{"formula": "(010) In2AlP3 surface", "sg": "#44", "case": "12.2 Å thin film", "xc": "HSE06@PBE", "calculated band-gap energy [eV]": 1.9}
{"formula": "tetragonal BaTiO3", "sg": "#99", "case": "neutral interstitial oxygen (O_i), supercell of 30 atoms", "measured": "undoped BaTiO3 (perovskite, P4mm): band gap 3.3 eV (approximate)", "xc": "r2SCAN", "calculated largest gap near E_F [eV]": 2.217, "calculated energy gap between occupied and unoccupied states [eV]": 2.217}
{"formula": "TaNbSe2Te2", "sg": "#187", "case": "gallium on the niobium site (GaNb), 1/4 substitution", "xc": "PBE+D3(BJ)", "substitutional energy [eV]": 3.1}
{"formula": "C54 TiSi2", "sg": "Fddd", "case": "(100) surface, 6.0 Å film", "xc": "r2SCAN", "remark": "doubtful: it includes the strain energy of another functional's geometry", "γ_surf [J/m2]": 2.2}
{"formula": "(111) Pd surface", "case": "8.9 Å thin film", "xc": "LDA", "electronic DOS in a window of about ±0.2 eV centered on the Fermi energy [states/eV per atom]": 2.197}
{"formula": "HfSSe", "sg": "#10", "case": "freestanding sheet, 4L", "xc": "PBEsol", "electron affinity χ [eV]": 5.4}
{"formula": "(001) AuZr2 surface", "sg": "#139", "case": "17.1 Å thin film", "xc": "LDA (VWN)", "electronic DOS in a window of about ±0.2 eV centered on the Fermi energy [states/eV per atom]": 1.024}
{"formula": "Sr3AsBr3", "sg": "#221", "case": "neutral interstitial bromine (Br_i), 28-atom simulation cell, with respect to the elemental phases", "xc": "PBEsol", "defect formation energy [eV]": -0.9}
{"formula": "Ge4NF4Cl", "sg": "#8", "case": "freestanding sheet, 2L", "xc": "LDA", "remark": "doubtful", "hole effective mass (harmonic mean over directions) [m_e]": 2.200}
{"formula": "WMo4", "sg": "#69", "xc": "LDA", "cell parameter a [Å]": 3.120, "lattice parameter b [Å]": 4.412, "lattice parameter c [Å]": 22.03, "theoretical density [g/cc]": 12.43, "mean NN distance [Å]": 2.697, "shortest interatomic contact [Å]": 2.694}
{"formula": "(11-20) Al2NP surface", "sg": "#156", "case": "3.5 Å thin film", "xc": "r2SCAN", "electron affinity χ [eV]": 2.9}
{"formula": "WMoGe2Si2", "sg": "C2/m", "case": "(100) surface, 12.0 Å film", "xc": "PBEsol", "mean NN distance [Å]": 2.591, "extent of the slab's atomic coordinates along the surface normal [Å]": 10.80, "shortest interatomic contact [Å]": 2.503}